BaSr in Cmmm | DFT-r2SCAN | unscreened plasma frequency: 2.07 eV | root-mean-square Fermi velocity: 3.93 ×10⁵ m/s | bulk resistivity × electron mean free path: 48.4 ×10⁻¹⁶ Ω m² | lowest plasma frequency ωp: 1.86 eV | largest principal value of ωp: 2.36 eV | resistivity scaling figure of merit ρλ for the best axis: 36.4 ×10⁻¹⁶ Ω m²